Computed values

[r²SCAN+rVV10] tetragonal P42/nmc ZrO2, epitaxial constraint: polar phase (111), biaxial strain +3%, orientation chosen by lowest energy for this phase (remark: the tetragonal cell is distorted, and is tetragonal only on average; the atoms moved further after the cell was relaxed, which leaves some stress): average QTAIM atomic charge of Zr = 2.69 e, average QTAIM atomic charge of O = -1.35 e